Computed values

the aqueous cleavage of the Al-O bond of Al(OH)2(H2O)-OSi(OH)3 (a cluster model of a silicate of Al) by H3PO4, 3 further explicit waters, etchant at 1 mol/L, a path on which the metal first binds the new group / ωB97M-V/SMD//B3LYP-D4 (remark: this method missed its lab check; includes the metal's uptake of water; the metal may hold too few waters; forms with a further bridge, which can be much lower, were left out) / third-intermediate free energy relative to infinitely separated reactants (non-water ligand added to the metal, bond still intact, T = 25 °C) -16.5 kJ/mol / TS4 Gibbs energy ΔG referenced to the separate reactants at 25 °C (Al–O bond rupture) -6.8 kJ/mol / free energy of the product complex with respect to the isolated reactants at 25 °C -23.4 kJ/mol